We ran PBEsol+DMFT on rhombohedral Ba2LaRuO6 (space group R-3) (-1.6% uniaxial strain along [1-100]) and found that its largest lasting moment of a d shell in the paramagnet is 2.384 μB and its largest instantaneous moment of a d shell is 2.696 μB.
We ran PBEsol+DMFT on tetragonal Gd2NiAl4Si2 (space group I4/mmm) and found that its largest lasting moment of a d shell in the paramagnet is 0.011 μB, its largest instantaneous moment of a d shell is 0.951 μB and its mass enhancement of the quasiparticles is 1.014.